Q: What does r2SCAN+rVV10 give for the short-circuited Pt/PbTiO₃/Pt heterostructure (tetragonal P4mm film, all layers (001)-oriented) (16 cation planes thick, ending in TiO2 below and PbO above, fcc Pt strained to fit the film, abrupt single-domain model, polarized away from the top interface) (remark: not checked against measurements)?
A: The εzz at the film center (relative to bulk at the same in-plane lattice) is -2.1 % and the mean out-of-plane polar cation–anion off-centring in the bulk material is 0.41 Å.

Q: What does r2SCAN+rVV10 give for a shorted capacitor of tetragonal (P4mm) PbTiO3 (001) between SrO-ended SrRuO3(001) electrodes (17 cation planes thick, ending in TiO2, at -2% biaxial strain, cubic perovskite SrRuO3 strained to fit the film, abrupt single-domain model) (remark: not checked against measurements)?
A: The εzz at the film center (relative to bulk at the same in-plane lattice) is -5.3 % and the mean out-of-plane polar cation–anion off-centring in the bulk material is 0.54 Å.

Q: What does r2SCAN+rVV10 give for the short-circuited Pd/KNbO₃/Pd heterostructure (tetragonal P4mm film, all layers (001)-oriented) (16 cation layers, NbO₂-terminated bottom and KO-terminated top, fcc Pd strained to match the film, abrupt interfaces, single domain, polarization up after spontaneous reversal from down) (remark: not checked against measurements)?
A: The εzz at the film center (relative to bulk at the same in-plane lattice) is 0.3 % and the mean out-of-plane polar cation–anion off-centring in the bulk material is 0.14 Å.

Task: estimate the r2SCAN+rVV10 result for a shorted capacitor of tetragonal (P4mm) PbZr0.5Ti0.5O3 (001) between MoO2-ended SrMoO3(001) electrodes (17 cation planes thick, ending in PbO, ordered alloy, cubic perovskite SrMoO3 strained to fit the film, abrupt single-domain model) (remark: not checked against measurements).
Answer: εzz at the film center (relative to bulk at the same in-plane lattice) -0.7 % and mean out-of-plane polar cation–anion off-centring in the bulk material 0.42 Å